Compound; Space group; System; Theory; Remark; Result
amorphous form of Ga₂O₃; -; Ga atom (bonded to 4 O at 1.82 to 1.87 Å) (the higher in coupling of 2 such), no defects, quench #8; LAK on r2SCAN geometries; "such values missed their lab check; a learned potential made the glass; the sign means little, as η is near 1"; quadrupole coupling C_Q of ⁷¹Ga 20.2 MHz
AlP (F-43m) with Zn on 3.12% of the Al sites (7.6×10²⁰ cm⁻³); -; periodic array of neutral dopants, at the undoped r2SCAN lattice, no spin-orbit coupling; TASK on r2SCAN geometries; not checked against measurements; dopant scattering potential for holes (rms matrix element times cell volume, between states 0.57 Å⁻¹ apart and 0.15 eV from the band edge) 70 eV Å³
amorphous In-Ga mixed oxide with a molar In-to-Ga ratio of 1:2; -; "O atom (bonded to 1 In and 2 Ga; 2.59 Å from the defect) at interstitial H (charge -1; as H on metal; nearest metals Ga at 1.7 Å, Ga at 1.9 Å, In at 3.3 Å, Ga at 3.4 Å and Ga at 3.4 Å)"; HSE06 on r2SCAN geometries; "such values missed their lab check; a learned potential made the glass; usually not the lowest form at this charge"; quadrupole coupling C_Q of ¹⁷O 5.43 MHz
Cl-doped Zn₂SnO₄ (P₄₁₂₂), 3.12% Cl_O, 1.5×10²¹ cm⁻³; -; q = 0 dopants repeated periodically, site bonded to 3 Zn and 1 Sn, r2SCAN lattice constants of the undoped host, site point group 1, spin-orbit omitted; LAK on r2SCAN geometries; the same calculation in HSE06 missed its lab check; "rise of the absorption edge (undoped host with as many electrons in rigid bands) 1.357 eV; optical effective mass (undoped host with as many electrons in rigid bands) 0.466 m_e; unscreened plasma energy (undoped host with as many electrons in rigid bands) 2.14 eV"
short-circuited TiN(111)/Pca2_1-Hf₀.₅Zr₀.₅O₂(001)/TiN(111) heterostructure with each electrode terminated by its Ti plane; -; 8 cation planes thick, ordered alloy, rock-salt TiN strained to fit the film, abrupt single-domain model, polarization counted from cubic fluorite, with Sc in place of all the outermost cations and 1/2 O removed for each outermost cation at its top interface, polarized away from the top interface; PBEsol with a finer k-mesh on r2SCAN+rVV10 geometries; "the same calculation in HSE06 missed its lab check; the film became distorted at an interface"; "electron barrier (interface that the polarization points away from) 1.77 eV; electron barrier (interface that the polarization points toward) 0.29 eV; hole barrier (interface that the polarization points away from) 2.25 eV; hole barrier (interface that the polarization points toward) 3.73 eV"
rutile germanium oxide; -; F–Si defect pair (F(O)–Si(Ge)), in the q = +1 charge state; r2SCAN; such values missed their lab check; "initial-state O 1s binding-energy shift from the perfect crystal (mean over 4 atoms 1.9 Å from the defect's centre) 0.34 eV; initial-state O 1s binding-energy shift from the perfect crystal (one atom 2.7 Å from the defect's centre) 0.55 eV; initial-state Ge 2p binding-energy shift from the perfect crystal (mean over 2 atoms 2.8 Å from the defect's centre) 0.69 eV; initial-state Ge 2p binding-energy shift from the perfect crystal (mean over 2 atoms 2.9 Å from the defect's centre) 0.38 eV; initial-state O 1s binding-energy shift from the perfect crystal (mean over 2 atoms 3.1 Å from the defect's centre) 0.43 eV; initial-state O 1s binding-energy shift from the perfect crystal (mean over 4 atoms 3.3 Å from the defect's centre) 0.42 eV"
amorphous In-Ga mixed oxide with a molar In-to-Ga ratio of 3:1; -; "In atom (with a share of the trapped electrons; neighbours O at 2.06, 2.09, 2.11 and 2.25 Å; nearest metal In at 2.85 Å; 6.52 Å from the defect) at interstitial H (charge -1; as a hydroxyl; nearest metals In at 2.5 Å, In at 2.5 Å, In at 2.6 Å, In at 2.8 Å and In at 3.2 Å)"; HSE06 ΔSCF on r2SCAN geometries; "not checked against measurements; a learned potential made the glass; metals trap two of the electrons, and in HSE06 such forms are almost never as stable as charge +1; includes a lasting rearrangement of the glass; without the cell's charged background, about 0.2 eV higher per unit of positive charge"; core-level In 3d binding-energy shift (relative to its element's mean in the defect-free film) -0.43 eV
bixbyite indium sesquioxide; Ia-3, #206; Ir incorporated on the In sublattice, In site of S₆ symmetry, charge state +1, 1 unpaired electrons, carrier scattering excluded, 1×10^20 cm^-3 defects; HSE06 (partly with r2SCAN force constants) + T-matrix and Boltzmann transport; "the same calculation in r2SCAN missed its lab check on dopants that give free carriers; the defect's scattering is probably a little low; leaves out scattering by the defect's spin or reorientation"; "mean phonon-defect scattering rate (0.5 THz) 0.015 ns⁻¹; mean phonon-defect scattering rate (1 THz) 0.22 ns⁻¹; mean phonon-defect scattering rate (1.5 THz) 1.1 ns⁻¹; mean phonon-defect scattering rate (2 THz) 3.6 ns⁻¹; mean phonon-defect scattering rate (3 THz) 15 ns⁻¹; mean phonon-defect scattering rate (4 THz) 33 ns⁻¹"
TiN(111)–Hf₀.₅Zr₀.₅O₂–TiN(111) sandwich structure with Hf₀.₅Zr₀.₅O₂ in the orthorhombic phase; -; "interstitial F (1.1 Å outside the electrode's outer plane that the polarization points towards; nearest its centre are F at 0.0 Å, Zr at 2.2 Å and Ti at 2.2 Å) in a stack"; PBEsol on r2SCAN geometries; "atoms' shifts narrowly missed their lab check; one small model of the interface; the stack's own moments are left out"; "initial-state Zr 3d binding-energy shift caused by the defect (one atom 2.2 Å from the defect's centre) 0.45 eV; initial-state Ti 2p binding-energy shift caused by the defect (one atom 2.2 Å from the defect's centre, the lower in value of 2 sorts there) 0.03 eV; initial-state Ti 2p binding-energy shift caused by the defect (mean over 2 atoms 2.2 Å from the defect's centre, the higher in value of 2 sorts there) 0.17 eV; initial-state O 1s binding-energy shift caused by the defect (one atom 2.6 Å from the defect's centre) -0.05 eV; initial-state O 1s binding-energy shift caused by the defect (one atom 2.7 Å from the defect's centre) -0.09 eV; initial-state N 1s binding-energy shift caused by the defect (mean over 2 atoms 2.8 Å from the defect's centre) -0.01 eV"
reaction chd* → cyclo[CH2CHCHCHCHCH]* + H* on Mo(110) precovered with 2.3 acac per nm²; -; 1.75 nm² cell, acac: acetylacetonate, chd: 1,3-cyclohexadiene; rev-vdW-DF2; "this method missed its lab check on clean surfaces' barriers; the layer has a lower arrangement that the search missed; any barrier to entering the layer is left out"; energy of the transition state relative to the gas-phase reactant -1.27 eV
polar orthorhombic ZrO₂ (Pca2₁) with N on 3.12% of anion sites, charge-compensated by vacancies on 1.56% of O sites; -; Zr₃₂O₆₁N₂ cell, energetically most favorable orientation of this phase when held to the polar phase's (111) plane at -2% equibiaxial strain; r2SCAN+rVV10; -; "mean Bader charge of Zr 2.67 e; mean Bader charge of O -1.35 e; mean Bader charge of N -1.69 e"
ZnO(0001) (wurtzite, hydroxylated, 5.6 bridging OH/nm²); -; "surface Zn atom (bonded to 4 O; 1.1 Å below the adsorbate-free surface's top heavy atom; one of 3 alike) beside reacted AlCl3 (split into AlCl2 (on O and Zn) and Cl (on Zn)), at a coverage of 0.92/nm²"; r2SCAN ΔSCF on r2SCAN+rVV10 geometries; "its lab check passed, but had no case like this; the slab has an unscreened polarization field; the slab's own field lowers the top's lines by roughly 0.2 eV against the substrate's; other products may be lower"; "core-level Zn 2p3/2 binding-energy shift (relative to the substrate's own line) 0.46 eV; initial-state part of the Zn 2p3/2 shift (relative to the substrate's own line) 0.16 eV"
the product complex of the gas-phase ligand exchange RuOF4 + AlH(CH3)2 → RuH(O)F3 + Al(CH3)2F; -; singlet; ωB97M-V//ωB97X-D3(BJ); not checked against measurements; enthalpy at 298 K relative to the separated reactants -352.3 kJ/mol
Mn on the Si site at the Si-terminated CoSi₂(111)/Si-terminated 3C-SiC(111) coincidence interface; -; substitution at the most compressed Si site, coverage one solute per 1.10 nm², 9 and 13 surface cells matched, relative rotation 13.9°, SiC strained 1.5% and 1.5%; r2SCAN; "not checked against measurements; an idealized interface, with no sites tried inside the SiC"; segregation energy from a substitutional site in bulk CoSi2 (negative if bound) 0.11 eV
O vacancy near the interface of monoclinic ZrO₂(001) on amorphous SiO₂; -; within a-SiO₂, 4.6 Å beyond interface 2, first shell of 2 Si; HISS; "one site in one model; not converged with the cell's size; the same calculation in HSE06 missed its lab check"; effective correlation energy U (charge +1) -1.60 eV
the aqueous oxidation of the Si-Si bond of SiF3-SiH2CH3 (a cluster model of carbon-doped silicon) by peracetic acid; -; 3 further explicit waters, etchant at 1 mol/L, multistep oxidation; ωB97M-V/C-PCM//B3LYP-D4; this method missed its lab check; "Gibbs energy of the reactant complex relative to the separated reactants (25 °C) 30.0 kJ/mol; Gibbs energy of the first transition state relative to the separated reactants (Si-O forms and H transfer, 25 °C) 46.7 kJ/mol; Gibbs energy of the intermediate relative to the separated reactants (adduct, 25 °C) 51.7 kJ/mol; Gibbs energy of the second transition state relative to the separated reactants (Si-O forms, Si-Si breaks, O-O breaks and H transfer, 25 °C) 67.9 kJ/mol; Gibbs energy of the product complex relative to the separated reactants (25 °C) -524.9 kJ/mol"
second intermediate in the aqueous-phase oxidation of the Al-N bond of Al(OH)₂(H₂O)-NH₂ by Br₂, with Al(OH)₂(H₂O)-NH₂ modelling AlN; -; "3 further explicit waters, etchant at 1 mol/L, multistep oxidation; at this point: with the bond whole and no new group other than water on the metal after the oxidant has split"; B3LYP-D4/C-PCM; -; Al-N distance (bond to the leaving group) 2.109 Å
amorphous Ga-Zn mixed oxide with a molar Ga-to-Zn ratio of 5:1; -; "O atom (bonded to 3 Ga; 2.56 Å from the defect) at an O vacancy with one H 2.2 Å away (charge -1; as H on metal; the missing O was bonded to 2 Ga and 1 Zn; the metals nearest to the vacant site are Ga at 1.6 Å, Ga at 1.7 Å, Zn at 2.4 Å, Ga at 3.0 Å and Ga at 3.1 Å)"; HSE06 on r2SCAN geometries; "such values missed their lab check; a learned potential made the glass; metals trap two of the electrons"; quadrupole coupling C_Q of ¹⁷O 4.89 MHz
TiCl₄* on H-precovered Al-terminated γ-TiAl(110) (8.8 H per nm²); -; surface cell area 1.37 nm²; rev-vdW-DF2; this method missed its lab check on clean surfaces; "adsorption energy (negative if bound) -2.41 eV; change in adsorption energy from the clean surface (positive if weaker) 0.03 eV"
monoclinic hafnium dioxide; -; In–N defect pair (In(Hf)–N(O)), charge +3, spin 1/2, on the O site with 3 Hf at a mean 2.08 Å, about C1 symmetry, nucleus: O with 1 N at 1.37 Å and 3 Hf at 2.24 to 2.38 Å, 1.37 Å from the atom with the most spin; DD-PBE0 on HSE06 geometries; -; "isotropic ¹⁷O hyperfine coupling a -12.4 MHz; axial ¹⁷O hyperfine coupling b (A∥ = a + 2b) -21.3 MHz; quadrupole coupling eQVzz/h of ¹⁷O -12.2 MHz; net spin on the atom (in its Voronoi cell) 0.110 electrons"
ZrSi2; Cmcm; dissolved Mo, rich limits set by the pure elements or spontaneous vacancies, ignoring other compounds; RPBE on r2SCAN geometries; not checked against measurements; "equilibrium activation energy of diffusion as an interstitial, from its most stable site (Zr-rich) 3.43 eV; equilibrium activation energy of diffusion as an interstitial, from its most stable site (Si-rich) 4.13 eV"
α-cristobalite SiO₂(101) surface with 4.9 single silanol groups per nm²; -; "band of the bend of OH bonded to Si (mixed with the Si-O stretch of OH bonded to Si; motion of the slab's own bonds; the higher in wavenumber of 2 such; 4 modes per cell) at the reacting site before the step O-SiMe3* + BCl3 → O-BCl2* + SiMe3Cl (earlier: SiMe3(NMe2) binds at O-H and loses NMe2 as HNMe2), cell area 1.6 nm²"; r2SCAN+rVV10; -; share of the named motion in the band 55 %
the reaction SiH2Cl2* → SiHCl2* + H* on Co/Si-terminated CoSi(100) precovered with 13.7 Si per nm²; -; 1.17 nm² cell; RPBE//rev-vdW-DF2; not checked against measurements; reaction energy (each species adsorbed separately) -1.21 eV
amorphous In-Zn mixed oxide with a molar In-to-Zn ratio of 1:2; -; O atom (neighbours Zn at 1.92 Å (which has 4 O), Zn at 1.99 Å (4 O), Zn at 2.06 Å (4 O), In at 2.28 Å (6 O)), undefected host, quenched structure no. 5, broadening width 1 eV, energies corrected to reproduce the experimental peak in ZnO; LAK with a full core hole on r2SCAN geometries; "such values missed their lab check; a learned potential made the glass"; "onset of the O K-edge absorption (where the cross-section reaches 0.25 Mb) 531.83 eV; centroid of the O K-edge absorption (over 528 to 548 eV) 538.29 eV; peak energy of the O K-edge absorption (1st of 3 peaks) 534.4 eV; peak energy of the O K-edge absorption (2nd of 3 peaks) 538.3 eV; peak energy of the O K-edge absorption (3rd of 3 peaks) 545.5 eV"
HfSiO₄ (hafnium(IV) silicate); I4₁/amd, #141; Fe in an interstitial position; r2SCAN; a lower state may be missing; "local moment on the Fe atom (charge +1, in its PAW sphere) 2.88 μB; local moment on the Fe atom (charge 0, in its PAW sphere) 2.05 μB; local moment on the Fe atom (charge -1, in its PAW sphere) 1.22 μB"
rutile GeO₂ (P42/mnm) containing 2.2×10²¹ cm⁻³ substitutional Ta on Ge sites (6.25% site fraction); -; periodic dopants in the neutral charge state, lattice vectors of the r2SCAN-relaxed undoped host, spin-orbit effects omitted; r2SCAN; not checked against measurements; computed band gap of the undoped host 2.453 eV
atomic Cl adsorbed on Al/Ru-terminated RuAl(110); -; -; detailed balance with unit sticking on r2SCAN+rVV10//rev-vdW-DF2; "the same calculation in rev-vdW-DF2 missed its lab check on binding energies; the slab's lower magnetic state isn't used"; "log10 of the desorption rate constant in s⁻¹ (200 °C) -25.8; log10 of the desorption rate constant in s⁻¹ (300 °C) -18.8; log10 of the desorption rate constant in s⁻¹ (400 °C) -13.9"
amorphous TiSi2O6; -; one Ar atom, at one cell's lowest site, centred 2.72 Å from the nearest atom of the undisturbed glass, closest contact Ar to O 2.95 Å; PBE0-D3(BJ) on r2SCAN+rVV10 geometries; "not checked against measurements; a learned potential made the glass; bonds of the glass change; counted from a lower form of the glass"; solution energy (from the free gas, negative if bound) 0.04 eV
the reaction AlH(CH3)2* → Al(CH3)2* + H* on Al/Ir-terminated IrAl(110) precovered with 3.9 Al per nm²; -; 1.02 nm² cell; optB88-vdW//rev-vdW-DF2; "the same calculation in rev-vdW-DF2 missed its lab check on clean surfaces' barriers; it may split as it lands; no saddle was found on the path"; energy of the proposed path's top above the adsorbed reactant 0.30 eV
2H-MoS2; P63/mmc; Se on S's site next to a vacancy of S, 2H polytype, at the measured lattice, charge 0, atom: Mo with 4 S at 2.36 to 2.39 Å and 1 Se at 2.51 Å, 2.4 Å from the defect; HSE06 ΔSCF on r2SCAN geometries; such values missed their lab check, which had only other elements; core-level Mo 3d binding-energy shift (relative to the perfect crystal) -0.19 eV
amorphous In-Ga-Zn oxide (In:Ga:Zn = 1:4:1); -; "O atom (bonded to 2 In and 2 Ga; 3.39 Å from the defect) at an O vacancy (charge 0; the missing O was bonded to 3 In and 1 Ga; nearest metals Ga at 1.6 Å, In at 1.8 Å, In at 2.6 Å, In at 2.7 Å and Ga at 3.2 Å)"; r2SCAN; "not checked against measurements; a learned potential made the glass; with the core hole its sign may differ"; "initial-state O 1s binding-energy shift (relative to its element's mean in the defect-free film) 0.77 eV; initial-state O 1s binding-energy shift (relative to the same atom without the defect) 0.09 eV"
hydroxylated m-ZrO₂(-111) slab with 4.5 bridge-bonded OH per nm² of surface; -; C atom (bonded to 2 H and 2 C) of intact adsorbed Si(nPr)(OMe)3, at a coverage of 0.75/nm²; PBEsol ΔSCF on r2SCAN+rVV10 geometries; "its lab check passed, but had no case like this; a bond of the surface opens"; core-level C 1s binding energy (from the vacuum level of the adsorbate-free surface, calibrated to one measured line) 290.22 eV